At the LAK + Landauer transport level, Ag-doped Σ5 (310)[001] symmetric tilt grain boundary in fcc Cu (substituting for Cu, 2.47 solute atoms per nm²) (remark: the same calculation in r2SCAN missed its lab check on pure metals' clean boundaries) shows a specific resistance added to the clean boundary's of 0.018 fΩ m², a specific resistance of 0.175 fΩ m², a mean electron reflection probability of 16.7 % and a Landauer conductance per area of 0.9508 ×10¹⁵ S/m². According to rev-vdW-DF2 with HSE06 band edges, the point defect K_Ge in ordered Ge₀.₂₅Si₀.₇₅ in P-4m2 (an ordered alloy, with the pure elements as reservoirs) (remark: not converged with the cell's size; not checked against measurements) has a formation energy with Fermi level in mid gap of 4.09 eV and a most stable charge with Fermi level in mid gap of 1 e. At the transition-state theory on HSE06-D3(BJ)//r2SCAN+rVV10 level, the reaction [C6H6N]* + MoCl5 → Cl* + [C6H6N]MoCl4 at a full inhibitor layer of aniline (bound by aniline + OH* → C6H6N* + H2O; 2.7 per nm²), less one molecule per cell, on amorphous TiO₂ with 4.1 OH per 100 Å² of surface (1.46 nm² cell, gas at 10 Pa) (remark: not checked against measurements; from a constrained structure, not a true saddle; one patch of a glass that a learned potential made; the products lie above the transition state; with estimated vibrations) shows a Arrhenius activation energy of the reaction from the adsorbed state (400 °C) of 0.19 eV, a log10 of the rate constant of the reaction from the adsorbed state in s⁻¹ (400 °C) of 11.8 and a log10 of the reaction probability per collision (400 °C) of 0.0. According to LAK ΔSCF on r2SCAN geometries, an In atom (neighbours O at 2.11, 2.17, 2.25, 2.25 and 2.38 Å; H at 1.87 Å; nearest metal In at 3.23 Å; 1.8 Å from the defect) at an O vacancy holding one H (charge -1; as H on metal; the missing O was bonded to 4 In; nearest metals In at 1.8 Å, In at 2.0 Å, In at 2.6 Å, In at 2.8 Å and In at 3.4 Å) in amorphous In-Ga-Zn-O (In:Ga:Zn = 4:1:1) (remark: not checked against measurements; a learned potential made the glass; it may ionize in a larger cell; metals trap two of the electrons, and in HSE06 such forms are almost never as stable as charge +1; without the cell's charged background, about 0.2 eV higher per unit of positive charge) has a core-level In 3d binding-energy shift (relative to its element's mean in the defect-free film) of 0.21 eV.